Computed values

Formula  Space group  System  Functional  Remark  Result
BaTe2  Pnma  electrons  r2SCAN + SOC  The undoped crystal's own electrons and holes change the coefficient by 10 μV/K or more up to 10¹⁸ per cm³ at 600 K and up to 10¹⁹ at 900 K, and the second set's often at heavier doping and lower temperature too. Those values hang on the gap, and on giving electrons and holes the same relaxation time. r2SCAN usually makes a gap too narrow. HSE06 gives these bands a gap of 0.76 eV  thermopower S with 1e+18 carriers/cm³ at 900 K -147 μV K⁻¹; thermopower S with 1e+19 carriers/cm³ at 900 K -289 μV K⁻¹; thermopower S with 1e+20 carriers/cm³ at 900 K -247 μV K⁻¹; thermopower S with 1e+21 carriers/cm³ at 900 K -80 μV K⁻¹
Ca2BiScO6  P21/c  electrons  r2SCAN + SOC  -  (S²σ/τ)_max at room temperature 8.5 ×10¹⁰ W/(m K² s); (S²σ/τ)_max at T = 600 K 26 ×10¹⁰ W/(m K² s); (S²σ/τ)_max at T = 900 K 43 ×10¹⁰ W/(m K² s)
ordered Zr₀.₅Ti₀.₅O₂  #13  O 1s core level, reference: IrO2, in space group 136  r²SCAN  -  binding energy relative to the valence band maximum 527.70 eV; core-level shift -2.30 eV; core-level shift in the initial-state approximation -3.56 eV; screening correction to the initial-state core-level shift 1.26 eV
Sr₆CdZrB₆O₁₈  #148  for T = 300 K  r²SCAN  -  frequency at 50% cumulative lattice thermal conductivity 45 cm-1; frequency at 90% cumulative lattice thermal conductivity 158 cm-1
Ti₃SiO  #63  -  r²SCAN  -  rms displacement u_rms of O along [100] at T = 298 K 0.069 Å; rms displacement of O along the b axis at 298 K 0.063 Å; O c-axis RMS displacement at 298 K 0.063 Å
gadolinium sesquichloride  #12  -  r2SCAN+rVV10  -  first moment of the normalized phonon density of states 148 cm-1; first-moment Debye temperature 285 K; largest gap in the phonon spectrum 15 cm-1; zero-point energy 27.6 meV/atom; gravimetric heat capacity at constant volume (298 K) 0.282 J/(g K)
Ba2SrBi2  Cmc21  -  r2SCAN and r2SCAN+rVV10  -  largest linear electro-optic coefficient 7.31 pm/V; maximum electro-optic figure of merit n³r 182 pm/V; maximum electro-optic figure of merit n³r/ε (ε along the field) 9.72 pm/V
In2TeS2  I41md  at 600 K  r2SCAN+rVV10  -  median mean free path of heat-carrying phonons 20 nm; median group speed of heat-conducting phonon modes 1.4 km s⁻¹; median τ of heat-carrying phonons 14 ps